Within B2GP-PLYP-D3(BJ)//ωB97X-D3(BJ), the gas-phase ion-pair formation e⁻ + GaMe(NHMe) → GaMe⁺ + NHMe⁻ + e⁻ (remark: not checked against measurements) is found to have a thermodynamic energy threshold E_thr at 0 K of 9.26 eV.
Within ωB97M-V//ωB97X-D3(BJ), electron-impact dissociative attachment of SiCl3(OAc) gas forming SiCl2(OAc) and Cl⁻ (remark: not checked against measurements) is found to have a thermodynamic energy threshold E_thr at 0 K of 1.25 eV.